| Compound | Space group | System | Functional | Remark | Result |
|---|---|---|---|---|---|
| MnCo7 | P-6m2 | - | HSE06 | doubtful: it relaxed to a cell whose proportions differ from the given one's by over 8% | density of states N(E) averaged over approximately E<sub>F</sub> ± 0.2 eV 0.222 states/eV per atom; near-E<sub>F</sub> spin polarization 15.36 %; highest spin magnetic moment among all atomic sites 4.030 μ_B |
| orthorhombic Pt<sub>3</sub>Fe<sub>3</sub>Nb<sub>2</sub> | Pmmm, no. 47 | - | BLYP | - | density of states N(E) averaged over approximately E<sub>F</sub> ± 0.2 eV 0.621 states/eV per atom; near-E<sub>F</sub> spin polarization -68.37 %; highest spin magnetic moment among all atomic sites 2.259 μ_B |
| monoclinic Ru<sub>5</sub>Nb<sub>4</sub>Ta | P2/m, no. 10 | under uniaxial strain of +2.4% in the [001] direction | revTPSS | - | density of states N(E) averaged over approximately E<sub>F</sub> ± 0.2 eV 0.670 states/eV per atom |
| monoclinic Ni<sub>4</sub>CoFe | C2/m, no. 12 | with the lattice vectors of FePdNi<sub>4</sub> | r2SCAN | - | density of states N(E) averaged over approximately E<sub>F</sub> ± 0.2 eV 0.793 states/eV per atom; near-E<sub>F</sub> spin polarization -63.71 %; highest spin magnetic moment among all atomic sites 3.096 μ_B |
| tetragonal AlPt<sub>2</sub>Ti | P4/mmm, no. 123 | - | PBEsol | - | density of states N(E) averaged over approximately E<sub>F</sub> ± 0.2 eV 0.684 states/eV per atom; average v<sub>F</sub> 3.657 10⁵ m/s |
| rhombohedral NbMnO<sub>3</sub> | R-3c, no. 167 | antiferromagnetic order between adjacent (0001) planes | PBEsol | - | density of states N(E) averaged over approximately E<sub>F</sub> ± 0.2 eV 0.661 states/eV per atom; highest spin magnetic moment among all atomic sites 4.231 μ_B; energy difference ΔE with respect to the ferromagnetically initialised state 76.90 meV per Mn atom |
| trigonal In<sub>3</sub>Pd<sub>2</sub> | P-3m1, no. 164 | (0001)-plane biaxial strain: +2.4% | PBEsol | - | density of states N(E) averaged over approximately E<sub>F</sub> ± 0.2 eV 0.308 states/eV per atom; mean in-plane stress (negative in compression) 3.950 GPa |
| Pt5Sn2 | P4/mmm | +2% uniaxial strain along [110] | r2SCAN | - | density of states N(E) averaged over approximately E<sub>F</sub> ± 0.2 eV 0.198 states/eV per atom; strain-induced change in total energy 3.932 meV per atom; applied uniaxial stress (σ > 0 for tension) 3.253 GPa |
| cubic BiBa<sub>3</sub>O | Pm-3m, no. 221 | (111)-plane biaxial strain: +1% | vdW-DF3-opt1 | - | density of states N(E) averaged over approximately E<sub>F</sub> ± 0.2 eV 0.533 states/eV per atom; strain-induced change in total energy 1.364 meV per atom; mean in-plane stress (negative in compression) 0.752 GPa |
| tetragonal WCu<sub>2</sub>MgN<sub>4</sub> | I-42m, no. 121 | under uniaxial strain of +3% in the [100] direction | r2SCAN | - | density of states N(E) averaged over approximately E<sub>F</sub> ± 0.2 eV 0.675 states/eV per atom; strain-induced change in total energy 3.004 meV per atom; applied uniaxial stress (σ > 0 for tension) 2.734 GPa |
| tetragonal BiZrLu | P4/nmm, no. 129 | - | r2SCAN | - | density of states N(E) averaged over approximately E<sub>F</sub> ± 0.2 eV 0.764 states/eV per atom; G<sub>H</sub> 35.16 GPa; isotropic Young's modulus in the Voigt–Reuss–Hill (VRH) scheme 92.18 GPa; C<sub>11</sub> 103.7 GPa; C<sub>12</sub> 67.79 GPa; C<sub>13</sub> 59.86 GPa |
| hexagonal Rh<sub>3</sub>Ta | P6<sub>3</sub>/mmc, no. 194 | - | HSE06 | - | density of states N(E) averaged over approximately E<sub>F</sub> ± 0.2 eV 0.503 states/eV per atom |